DFT results

CaRuO3 (No. 167), 99Ru Mössbauer spectrum
functional: DFT (r2SCAN)
δ(Ru) relative to metallic Ru: -0.29 mm/s
quadrupole coupling eQV_zz at the Ru site: -0.09 mm/s
EFG tensor eigenvalue Vzz for Ru: -1.18 ×10²¹ V/m²
(Vxx − Vyy)/Vzz at the Ru site: 0.00

SrLa2Ga4 (No. 71)
functional: DFT (r2SCAN)
worst-axis ρ0λ: 54.2 ×10⁻¹⁶ Ω m²